Crystal & Symmetry & System & Theory & WF [eV] \\
\hline
tetragonal ScCo$_2$Ni$_2$InSn$_2$ & P$\bar{4}$m2, #115 & (112) surface plane & r2SCAN meta-GGA & 4.25 \\
trigonal Zr$_3$Co & P$\bar{3}$m1, #164 & (01$\bar{1}$1) surface plane & r2SCAN meta-GGA & 3.61 \\
CoRu & Pmma & (001) surface & r2SCAN meta-GGA & 4.84 \\
tetragonal ordered Ta$_{0.125}$Nb$_{0.875}$ & I4/mmm, #139 & (104) surface plane & r2SCAN meta-GGA & 3.82 \\
ZrS & P4/nmm & (001) surface & r2SCAN meta-GGA & 3.35 \\
hexagonal Sc$_5$Pb$_3$ & P6$_3$/mcm, #193 & (10$\bar{1}$2) surface plane & r2SCAN meta-GGA & 3.88 \\
A15 Mo$_3$Sn & Pm$\bar{3}$n, #223 & (110) surface plane & r²SCAN+rVV10 & 4.59 \\
ThGa2 & I41/amd & (112) surface & DFT (PBEsol) & 3.99 \\
tetragonal Hf$_4$N$_5$ & I4/m, #87 & (130) surface plane & DFT-LDA & 3.19 \\
tetragonal Pr$_2$CoAl$_4$Si$_2$ & I4/mmm, #139 & (001) surface plane, NSP calculation & r2SCAN meta-GGA & 2.38 \\
L12 GdAl$_3$ & - & (211) surface plane & r2SCAN meta-GGA & 3.68 \\
orthorhombic MnCo$_2$Ga$_8$ & Cmmm, #65 & (310) surface plane & r2SCAN meta-GGA & 4.45 \\
orthorhombic MoAl$_2$ & Fddd, #70 & (111) surface plane & r2SCAN meta-GGA & 4.30 \\
tetragonal Tm$_3$Mg$_2$Al & P4/mmm, #123 & (103) surface plane & r2SCAN meta-GGA & 3.73 \\
ullmannite-type PdSbS & P213 & (100) surface & r2SCAN meta-GGA & 4.93 \\
orthorhombic Sr$_2$NiGe$_3$ & Fmmm, #69 & (012) surface plane, NSP calculation & r2SCAN meta-GGA & 3.44 \\